Calculated properties

formula & symmetry & case & functional & ¹⁴N nuclear quadrupole coupling constant [MHz] & spin density integrated over the atom's Voronoi cell [electrons] \\
\hline
beta-trisilicon tetranitride & P6_3/m & Ti–H defect pair (Ti_{Si}–H_{i}), charge -2, spin 1/2, about Cs symmetry, nucleus: N with 2 Si at 1.69 Å and 1 Ti at 2.07 Å, 2.07 Å from the atom with the most spin & r2SCAN on HSE06 geometries & 1.35 & 0.021 \\